DFT results

Formula & System & Theory & Remark & Zinc-67 isotropic hyperfine constant [MHz] & Principal value of A(⁶⁷Zn) with the smallest magnitude [MHz] & Intermediate-magnitude ⁶⁷Zn A-tensor principal component [MHz] & Principal ⁶⁷Zn HFCC (largest in magnitude) [MHz] \\
\hline
amorphous In-Ga-Zn oxide (In:Ga:Zn = 1:3:6) & Zn atom (neighbours O at 1.93, 1.98 and 2.04 Å; nearest metal Zn at 2.80 Å; 1.58 Å from the defect) at an O vacancy with one H 2.4 Å away (charge 0; as H on metal; the missing O was bonded to 1 Ga and 2 Zn; the metals nearest to the vacant site are Zn at 1.6 Å, Ga at 1.8 Å, Ga at 2.7 Å, Zn at 2.9 Å and Zn at 3.4 Å) & LAK on r2SCAN geometries & not checked against measurements; a learned potential made the glass; the isotropic part lacks core polarization; this form is never the stable one in HSE06 & 306 & 295 & 295 & 328 \\